First-principles data

ωB97X-D3(BJ) gives gaseous WI6⁻ (doublet, anion of: tungsten hexaiodide) a distance from the tungsten centre to a ligand iodine atom of 2.664 Å, an I-W-I bond angle (min.) of 90 ° and a maximum I–W–I valence angle of 180 °.